formula & symmetry & system & method & remark & result \\
\hline
one boron atom incorporated on the nickel sublattice of NiSi at 5.0 Å below the Ni/Si-terminated (010) face & - & crystal axes b, a, c in order of increasing length & r2SCAN+rVV10 on rescaled rev-vdW-DF2 geometries & the same calculation in rev-vdW-DF2 missed its lab check on pure metals & E$_{sub}$ (B from BH$_{3}$(g) − 3/2 H$_{2}$(g), Ni to FM bulk Ni) 2.00 eV \\
non-crystalline In-Zn oxide of metal composition In:Zn = 1:3 & - & O atom (bonded to 1 In and 3 Zn at 1.92 to 2.11 Å), pristine structure from quench run 3 & r2SCAN with semicore states & such values missed their lab check; a learned potential made the glass & electric quadrupole coupling constant C_Q of the O-17 nucleus 2.32 MHz \\
initially bare W(110), after adsorbing 4.7 Cl per nm² & - & reaction 1/2 Cl2(g) → Cl(surface), 0.85 nm² cell & r2SCAN+rVV10 & this method missed its lab check & mean differential reaction energy over the range from zero to this coverage -3.07 eV; mean energy change of the reaction on going from 3.5 nm⁻² to this coverage -3.04 eV \\
gaseous MoClBr2 & - & name: dibromochloromolybdenum & binary-encounter-Bethe (BEB) theory on Hartree-Fock orbitals with an ωB97M-V threshold & not checked against measurements; Hartree-Fock's electronic state may differ from DFT's & peak value of the total electron ionisation cross-section Q$_{ion}$ 14.6 Å²; energy of the electron-impact ionisation cross-section maximum 68 eV \\
a-Si$_{3}$N$_{4}$ slab terminated by NH$_{2}$ (4.3 nm⁻²) and NH (4.3 nm⁻²) & - & reaction N-[C4H8O]* + Hf(NMe2)4 → N-Hf(NMe2)3* + [C4H8O]NMe2* (Hf(NMe2)4 = tetrakis(dimethylamido)hafnium) at a full inhibitor layer of butanal (bound by butanal → C4H8O*; 0.9 per nm²), 1.16 nm² surface unit cell, gas-phase pressure of 10 Pa & transition-state theory on optB88-vdW//r2SCAN+rVV10 & not checked against measurements; its edge-sharing tetrahedra may be unusually reactive; one patch of a glass that a learned potential made; the product can fall back, so it assumes a further step that takes 1 s; the slab has a lower form; with estimated vibrations & log10 of the net turnover frequency in s⁻¹ at 150 °C, neglecting competing reactions -18.5; log10 of the net turnover frequency in s⁻¹ at 250 °C, neglecting competing reactions -16.5; log10 of the net turnover frequency in s⁻¹ at 350 °C, neglecting competing reactions -16.4 \\
Ca-doped rutile TiO$_{2}$ with 2 Ca replacing Ti and 2 O vacancies per 8 formula units & - & lowest arrangement found, stress-free, space group Ima2, the ideal rutile cell's axes a ≤ b, single domain at 0 K and fixed strain & r2SCAN+rVV10 with PBEsol's Born charges and ε∞ & this method missed its lab check; the rutile cell is probably only metastable; the rutile cell is partly reconstructed; undoped rutile TiO2 comes out much too soft & effective k value along c over ±1 MV/cm 30.5; electric-field-induced polarisation in the c direction at 1 MV/cm 2.61 μC cm⁻²; c-axis energy storage density (ESD) at 1 MV/cm 1.30 J/cm³ \\
amorphous In-Ga-Zn oxide (In:Ga:Zn = 1:1:4) & - & O atom (of a hydroxyl; neighbours Zn at 2.01 Å (which has 4 O), Zn at 2.12 Å (4 O), In at 2.14 Å (5 O); H at 1.011 Å; 1.01 Å from the defect) at interstitial H (charge +1; as a hydroxyl; nearest metals Zn at 2.3 Å, Zn at 2.4 Å, Zn at 2.4 Å, In at 2.5 Å and Zn at 2.6 Å) & r2SCAN & such values missed their lab check; a learned potential made the glass; includes a lasting rearrangement of the glass & electric quadrupole coupling constant C_Q of the O-17 nucleus 3.99 MHz; electric field gradient asymmetry parameter 0.59 \\
Nb & Im-3m & free-standing 1.73 nm diameter [111] nanowire, 37 atoms per repeat & RPBE on rescaled r2SCAN geometries & functionals differ widely on its moments; its moments gain little, and may vanish with more k-points & electronic density of states at the Fermi energy, N(E$_{F}$) 1.19 states/(eV atom) \\
α-Al$_{2}$O$_{3}$ & R-3c & F$_\text{O}$–v$_\text{Al}$, charge -1, spin 1/2, about C1 symmetry, nucleus: Al with 6 O at 1.85 to 1.97 Å, 4.01 Å from the atom with the most spin & r2SCAN on HSE06 geometries & - & e²qQ/h of ²⁷Al 2.40 MHz; Voronoi spin population of the atom 0.005 electrons \\
F-loss channel forming Sn(NH$_{2}$)$_{2}$⁻ in DEA to gaseous SnF(NH$_{2}$)$_{2}$ & - & - & ωB97M-V//ωB97X-D3(BJ) & not checked against measurements & minimum energy thermochemically required for the reaction at 0 K 3.06 eV \\
Pca2₁ HfO$_{2}$ with 18.8% Ti on the cation sites & - & stress-free, one Hf$_{26}$Ti$_{6}$O$_{64}$ SQS, monodomain, 1 = long axis, 3 = polarization direction with fluorite as the nonpolar reference & LDA & not checked against measurements & elastic tensor component C$_{11}$ 380 GPa; elastic tensor component C$_{22}$ 404 GPa; elastic tensor component C$_{33}$ 390 GPa; elastic tensor component C$_{23}$ 130 GPa; elastic tensor component C$_{13}$ 107 GPa; elastic tensor component C$_{12}$ 145 GPa \\
amorphous InGaZnO4 of low density (5.24 g/cm³) & - & O atom (of those within 4 Å) whose 1s level changes most at an O vacancy (charge 0) & HSE06 on r2SCAN geometries & such values missed their lab check; a learned potential made the glass; some sites aren't minima in HSE06; some sites include a lasting rearrangement of the glass & 5-site mean of the magnitude of C_Q = eQV_zz/h for O-17 bound to 1 In and 2 Ga 5.14 MHz; size of the quadrupole coupling C_Q of ¹⁷O (mean over the 7 sites where it's bonded to 1 In, 1 Ga and 1 Zn) 4.63 MHz \\
hydroxylated MgO(111), with 13.1 bridging OH per nm² & - & band of the O-H stretch of weakly hydrogen-bonded OH bonded to three Mg (3 modes per cell) at the reacting site after the step O-H* + HfCl4 → O-HfCl3* + HCl, cell area 0.9 nm² & PBEsol & such values missed their lab check in r2SCAN+rVV10; the product may have lower forms & intensity-weighted ⟨ν̃_harm⟩ 3550 cm⁻¹ \\
Si0.5Ge0.5(100)-(2×1), with one H on each dimer atom & - & etch step (*Ge)2(*SiH)GeF + HF(g) → (*Ge)2GeF2 + *SiH2 (HF breaking the Ge-Si dimer bond), 1.22 nm² cell & transition-state theory on RPBE//r2SCAN+rVV10 & r2SCAN+rVV10 missed its lab check on barriers; one random arrangement of the alloy & log10(rate/s⁻¹) per free site, from the gas at 1 Torr and 25 °C -18.8; log10(rate/s⁻¹) per free site, from the gas at 1 Torr and 250 °C -9.3; log10(rate/s⁻¹) per free site, from the gas at 1 Torr and 600 °C -4.2; log10 of the first-order rate constant in s⁻¹ for reaction of the adsorbed reactant at 25 °C -11.3 \\
zinc-blende InP & F-43m & O on P's site, charge -1 & PBEsol & from a small supercell, whose images affect the defect strongly & on-site IFC of O (isotropic) 5.2 eV/Å² \\
antipolar orthorhombic (Pbca) ZrO2 & - & clamped to the polar phase's (111) plane at -1% biaxial strain, in its own lowest orientation & r2SCAN+rVV10 & - & mean q$_{B}$(Zr) 2.69 e; mean q$_{B}$(O) -1.34 e \\
SiH$_{2}$Cl$_{2}$/Cu(111), clean surface & - & non-dissociative adsorption, θ = 1.14 nm⁻² & rev-vdW-DF2 & - & shortest bond from adsorbate Si to surface Cu 2.35 Å \\
bare Ru(0001) & - & bis(ethylcyclopentadienyl)ruthenium adsorbed on a full inhibitor layer of HCOOH (bound by HCOOH → CHO2* + ½ H2; 7.6 per nm²), 1.57 nm² cell & transition-state theory on r2SCAN+rVV10 & not checked against measurements; with estimated vibrations & Arrhenius E$_{a}$ for molecular desorption at 250 °C 0.80 eV; log10 A (s⁻¹), molecular desorption, 250 °C 18.2; log10(k$_{des}$/s⁻¹) for molecular desorption at 150 °C 8.6; log10(k$_{des}$/s⁻¹) for molecular desorption at 250 °C 10.5; log10(k$_{des}$/s⁻¹) for molecular desorption at 350 °C 11.7 \\
Al & Fm-3m & Pt_Al at the ISF on the (111) plane & r2SCAN (VASP) & not checked against measurements & segregation energy at the site closest to the fault plane (negative = bound) 0.058 eV; ΔE$_{seg}$ (most favorable site near the fault, negative = segregation favored) -0.054 eV \\
gas-phase reaction MoH2Cp2 + C6H5OH → MoH(OC6H5)Cp2 + H2 & - & second reactant: a molecular model of a phenolic hydroxyl; surface modeled: an oxidised carbon mask, or a resist & transition-state theory with Eckart tunneling on ωB97M-V//ωB97X-D3(BJ) & not checked against measurements & log₁₀ of the rate coefficient in cm³ molecule⁻¹ s⁻¹ at 100 °C in the high-pressure limit -39.1; log₁₀ of the rate coefficient in cm³ molecule⁻¹ s⁻¹ at 200 °C in the high-pressure limit -34.1; log₁₀ of the rate coefficient in cm³ molecule⁻¹ s⁻¹ at 300 °C in the high-pressure limit -30.7; log₁₀ of the rate coefficient in cm³ molecule⁻¹ s⁻¹ at 400 °C in the high-pressure limit -28.4 \\
gaseous NOI & - & name: iodooxonitrogen & r2SCAN-D4//ωB97X-D3(BJ) & not checked against measurements & vertical ionization energy 9.60 eV; IE_ad 9.25 eV; vertical EA 1.59 eV; adiabatic EA (anion relaxes to weakly associated fragments) 2.28 eV \\
isolated Ni⁰–Zr⁰ atom pair & - & lowest-energy state found, separate α and β spatial orbitals & scalar-relativistic r2SCAN & - & excess of α over β electrons at an interatomic distance of 0.6 Å 4; excess of α over β electrons at an interatomic distance of 0.7 Å 2; excess of α over β electrons at an interatomic distance of 0.8 Å 2; excess of α over β electrons at an interatomic distance of 0.9 Å 2; excess of α over β electrons at an interatomic distance of 1 Å 2; excess of α over β electrons at an interatomic distance of 1.3 Å 2 \\
gas-phase dissociation HfF2(NMe2)2⁻ → HfF(NMe2)2 + F⁻ & - & - & ωB97M-V//ωB97X-D3(BJ) & not checked against measurements; the ion is at best metastable; a dipole-bound anion wouldn't show in this basis & dissociation energy at 0 K 3.49 eV \\
SiC & P63mc & Si vacancy at the C core of the Frank partial of vacancy type, 4H polytype, Burgers vector 1/4[0001], line along ⟨11-20⟩, fault plane (0001), lowest core structure found, one defect per 12.3 Å of line & HSE06 on r2SCAN geometries & not checked against measurements; a neighbour fills the vacancy at the core or in the bulk & stable q (core site, E$_{F}$ − E$_{V}$ = E$_{g}$/2) 0.00 e; stable q (bulk site, E$_{F}$ − E$_{V}$ = E$_{g}$/2) 1 e; core-site defect level (+2/+1) above bulk E$_{v}$ 1.17 eV; core-site defect level (+1/0) above bulk E$_{v}$ 1.23 eV; core-site defect level (0/-1) above bulk E$_{v}$ 1.85 eV; +2/+1 charge-state transition energy in the bulk crystal, away from the dislocation, referenced to the bulk valence band edge 1.32 eV \\